Calculated properties

DFT-r2SCAN predicts that a (100)-oriented surface of Ca₃Ni₄Ga₄ (#217) (nonmagnetic calculation) has a surface energy of 1.39 J/m2.

DFT-r2SCAN gives a (100)-oriented surface of ordered In₀.₂₅Al₀.₇₅P (#215) a surface energy of 1.29 J/m2.

DFT-r2SCAN gives a (112)-oriented surface of Tl₂₄Zn₇GeCl₄₀ (#119) (remark: perhaps lowered by a distortion) a surface energy of 0.14 J/m2.

r2SCAN+rVV10 predicts that the (10-10) surface of Y3GeN2 (P63/mmc) has a surface energy of 1.33 J/m2.

DFT-r2SCAN gives the (100) surface of Sr4Ca11MgO16 (I4/mmm) a surface energy of 0.66 J/m2.

DFT-r2SCAN predicts that a (001)-oriented surface of Mg₅Hf₃ (#123) has a surface energy of 0.80 J/m2.

DFT-r2SCAN gives a (311)-oriented surface of W₇Mo₂₄Fe (#225) a surface energy of 3.42 J/m2.

DFT-r2SCAN gives a (111)-oriented surface of Mg₂ZrSn (#123) a surface energy of 1.07 J/m2.

DFT-r2SCAN predicts that a (210)-oriented surface of ScZr₂Sb (#131) has a surface energy of 1.38 J/m2.

RPBE predicts that a (311)-oriented surface of Pd₃S₄ (#227) has a surface energy of 0.47 J/m2.

DFT-r2SCAN gives the (100) surface of SiO2 (I-42d) (remark: may be polar) a surface energy of 3.25 J/m2. Experimentally, SiO2 (amorphous) has a mean surface energy of 0.26 J/m² (296 K, total surface energy (enthalpy), heat of solution).

r2SCAN+rVV10 predicts that a (11-20)-oriented surface of La₅Sb₃ (#193) has a surface energy of 1.07 J/m2.

r2SCAN+rVV10 predicts that the (0001) surface of InGeSe3 (R-3) has a surface energy of 0.14 J/m2.

DFT-r2SCAN predicts that the (110) surface of Sr3Mg4Ge4 (Immm) has a surface energy of 0.78 J/m2.

DFT-r2SCAN gives a (110)-oriented surface of TaRh₇ (#225) a surface energy of 2.63 J/m2.

r2SCAN+rVV10 gives a (11-1)-oriented surface of Y₆GaTe₃S₂ (#12) a surface energy of 1.00 J/m2.